- CsRbZn2P2 (space group P-3m1, no. 164), (11-20) face, 10.2 Å thick layer: r²SCAN CBM depth below vacuum 1.88 eV
- Ba2CuN2 (space group I4/mmm), (100) surface, 4.0 Å film: r²SCAN+SOC calculated band gap 0.00 eV
- HfSbS4 (space group C2/m, no. 12): r²SCAN+D3(BJ) average volume per atom 23.2 Å3/atom
- ThFe2Ge2 (space group I4/mmm, no. 139), (1 0 1) face, 7.5 Å thick layer: rVV10 (remark: doubtful: the cells may differ in a second way, such as a distortion that only some of them made, so their differences needn't come from the stated change) E_vac − EF 4.61 eV
- CaCu2GeSe4 (space group I-42m, no. 121), (1 0 0) face, 9.1 Å thick layer: HSE calculated band gap 1.79 eV
- TaNb4Mn5 (space group P4/mmm), (101) surface, 11.9 Å film: vdW-DF3-opt1 density of electronic states g(E) within roughly 0.2 eV on either side of the Fermi level 0.815 states/eV per atom
- CsScCdCl6 (space group P312, no. 149), neutral Cd interstitial, 27-atom supercell, referenced to the pure elements: optB88-vdW (remark: doubtful: it includes the strain energy of another functional's geometry) E_form 0.71 eV
- CoPt (space group P-3m1, no. 164), (10-10) face, 6.9 Å thick layer: MACE-MPA-0 (machine-learned potential) surface energy γ 1.72 J/m²